First-principles data

gas-phase dissociation Al(vinyl)Cl⁻ → Al(vinyl) + Cl⁻
functional: ωB97M-V//ωB97X-D3(BJ)
remark: not checked against measurements
fragmentation energy at 0 K: 1.62 eV

reduction half-reaction [Fe(C2O4)(H2O)4]⁺ + e⁻ → [Fe(C2O4)(H2O)4] in water, ligand, in any protonation state: oxalate
functional: r²SCAN-D4/SMD//B3LYP-D4 with no outer waters and a literature proton hydration energy
remark: the same calculation in ωB97M-V/SMD missed its lab check; the method's mean absolute error on like measurements is 0.26 V
standard reduction potential vs. SHE: 0.36 V

wurtzite AlN with Er on 41.7% of the cation sites, stress-free, one quasi-random Al28Er20N48 cell, single domain
functional: r²SCAN+rVV10
remark: not checked against measurements
C11: 243 GPa
C12: 129 GPa
C13: 126 GPa
C33: 200 GPa
C44: 75 GPa

free-standing ZrO2 slab (parent phase: non-polar orthorhombic Pbcn, orientation: (111), cation layers: 5), indexed with a = 5.0 Å, b = 5.6 Å, c = 5.2 Å, coverage of 1 HF per 48 Å² on each surface
functional: r²SCAN+rVV10
remark: not checked against measurements; the Pbcn crystal isn't quite a minimum; it may have no barrier to the lower form; only metastable
separation of cation layers 1 and 2 (layer 1 outermost, mean of the two faces): 3.045 angstrom
separation of cation layers 2 and 3 (layer 1 outermost, mean of the two faces): 3.061 angstrom